Simulation summary

diamond cubic Si (Fd-3m), Ge on Si's site next to Pt on Si's site, net spin 1 μB at charge +1 and 0 μB at charge 0; DFT-HSE06 (remark: the spin is unsure; the pair isn't bound at some charges); ΔQ (+1/0): 3.22 amu^½ Å; peak atomic displacement for the +1/0 charge-state pair: 0.21 Å
orthorhombic lead zirconate (Pbam), vanadium on the Pb site, on the 4h site with 8 O neighbours at a mean 2.73 Å, in the growth that favours it most, with chemical potentials relative to the elements of -3.65 eV for V and 0 eV for Pb; r²SCAN with HSE06 band edges (remark: not checked against measurements); E_form at the VBM (q = +3): -3.39 eV; E_form at the VBM (q = +2): -1.67 eV; E_form at the VBM (q = +1): 0.36 eV; E_form at the VBM (q = 0): 3.01 eV; E_form at the VBM (q = -1): 6.60 eV; E_form at the VBM (q = -2): 10.06 eV
uncovered (110) surface of SnO2 with the rutile structure, ordered monolayer of the amine C18H39N (R-NH2 → RNH2*, R = octadecyl), 4.66 molecules per nm², 2 per cell; BEEF-vdW on rev-vdW-DF2 geometries (remark: this kind of calculation missed its lab check; sensitive to the slab's thickness; such changes were mostly too negative; not every molecule is bonded to the surface); WF shift vs. uncoated substrate (flat-band vacuum-level step): -2.19 eV
pristine Ru(0001), one impact of a neutral 25 eV Cl atom, incident along the normal, on a line that passes 0.77 Å from Ru at the top and 1.30 Å from Ru 2.0 Å below the top, slab at 0 K; r²SCAN molecular dynamics (remark: not checked against measurements; one trajectory, not a mean); final translational energy E_f of scattered Cl: 10.03 eV; retained energy fraction of reflected Cl: 40.1 %; angle of reflection θr of Cl relative to the normal: 55 deg; angle through which the reflected Cl projectile is deflected from its original direction: 125 deg
4H-SiC (P63mc), C on Si's site next to Sc on Si's site, 4H polytype, charge 0, spin 1/2, on the hexagonal site of Si and the quasi-cubic site of Si, about Cs symmetry, nucleus: C with 3 Si at 1.86 to 1.87 Å, with the most spin; r²SCAN on HSE06 geometries; site spin magnetisation (Voronoi-cell integration): 0.684 electrons
the reaction Ir(C2H4)2(Cp)* → Ir(C2H4)2* + (Cp)* on Ir(111) precovered with 5.0 O per nm², 1.61 nm² cell; r²SCAN+rVV10//rev-vdW-DF2 (remark: the same calculation in rev-vdW-DF2 missed its lab check on clean surfaces' barriers; any barrier to entering the layer is left out; the saddle is mainly another motion than the bond's breaking); transition-state energy relative to the gas-phase reactant: -0.40 eV
β-Ga2O3 (C2/m), S on O's site next to S on O's site, charge +1, spin 1/2, on the O site with 3 Ga at a mean 1.91 Å and the O site with 3 Ga at a mean 1.91 Å, about Ci symmetry, nucleus: Ga with 3 O at 1.81 to 1.83 Å and 1 S at 2.22 Å, 2.22 Å from the atom with the most spin, mean of 2 alike; r²SCAN on HSE06 geometries (remark: this charge is never the stable one; the isotropic part lacks core polarization; in a test radical the isotropic part was over 25% off the all-electron value); gallium-69 contact hyperfine constant: -31.2 MHz; dipolar hyperfine coupling T(⁶⁹Ga) (A∥ = A_iso + 2T): -1.70 MHz
gaseous TaCl2Br3, name: tribromodichlorotantalum; binary-encounter-Bethe (BEB) theory on G0W0 levels//ωB97X-D3(BJ) (remark: not checked against measurements); electron-impact TICS at 12 eV: 0.822 Å²; electron-impact TICS at 15 eV: 4.44 Å²; electron-impact TICS at 20 eV: 10.7 Å²; electron-impact TICS at 30 eV: 18.2 Å²; electron-impact TICS at 50 eV: 23.3 Å²; electron-impact TICS at 70 eV: 23.8 Å²
N-substituted o-HfO2 (Pca2₁, polar) with N on 3.12% of anion sites and compensating vacancies on 1.56% of O sites, (001) film at 0% biaxial strain, Hf32O61N2 cell, lowest unconstrained path found for polarization reversal in 32 formula units; r²SCAN+rVV10 (remark: not checked against measurements; the path passes a structure below both polar states); polarisation switching barrier: 43.5 meV per formula unit
wurtzite-phase Al0.67Sc0.33N in which arsenic occupies 8.33% of the anion positions, stress-free, one quasi-random Al32Sc16N44As4 cell, single domain; DFT-PBEsol (remark: not checked against measurements); piezoelectric tensor element e33: 1.79 C/m2; piezoelectric tensor element e31: -0.57 C/m2; piezoelectric tensor element e15: -0.25 C/m2; substrate-clamped piezoelectric coefficient (e31,f): -1.43 C/m2
amorphous oxide of In and Zn in the atomic ratio 2:1, In atom (bonded to 6 O; 3.67 Å from the defect) at an O vacancy with one H 3.3 Å away (charge -1; as H on metal; the missing O was bonded to 3 In and 1 Zn; the metals nearest to the vacant site are In at 1.8 Å, In at 1.9 Å, In at 2.0 Å, In at 3.4 Å and In at 3.5 Å); LAK on r²SCAN geometries (remark: such values missed their lab check, which had only other elements; a learned potential made the glass; metals trap two of the electrons, and in HSE06 such forms are almost never as stable as charge +1); ¹¹⁵In quadrupolar coupling constant C_Q: -304 MHz
gas-phase abstraction Rh(C2H4)2(acac) + NH2 → Rh(CH3C(O)CHC(CH2)O)(C2H4)2 + NH3, acac: acetylacetonate; r²SCAN-D4//ωB97X-D3(BJ) (remark: the same calculation in ωB97M-V missed its lab check on activation energies); doublet TS enthalpy relative to isolated reactants (T = 298 K): 2.1 kJ mol⁻¹
fluorinated monoclinic HfO2(-111), with 18.3 F per nm², reaction Hf(dmae)3* + F* → Hf vacancy + HfF(dmae)3(g) (dmae = 2-dimethylaminoethoxide) at a top Hf atom (originally bonded to 6 F; already out on the surface, 6.3 Å from its lattice site), in a rebuilt form of the surface, 1.31 nm² cell; HSE06-D3(BJ)//r²SCAN+rVV10 (remark: not checked against measurements; crowded by its periodic images; the surface has many rebuilt forms, and lower ones may exist; the surface is metastable, as it has a lower form); E_des of the etch product: 3.98 eV
single zinc adatom on a bare InP(110) surface, unreacted with the surface; r²SCAN+rVV10 (remark: this method missed its lab check; the intact adatom is only metastable); atomic binding energy to the surface, referenced to the atom in vacuum (positive if bound): 1.10 eV
the gas-phase ion-pair formation e⁻ + CrO2H(NMe2) → Cr(O)H(NMe2)⁺ + O⁻ + e⁻; ωB97M-V//ωB97X-D3(BJ) (remark: not checked against measurements; unsure, as CCSD(T) disagrees; the double hybrid and the other functionals disagree; spin-contaminated); thermochemical onset at 0 K: 11.51 eV
gaseous Ga(allyl)3, name: tris(allyl)gallium; binary-encounter-Bethe (BEB) theory on Hartree-Fock orbitals with an ωB97M-V threshold (remark: this method missed its lab check); maximum of the total ionization cross section σ_ion(E) for electron collisions: 25.2 Å²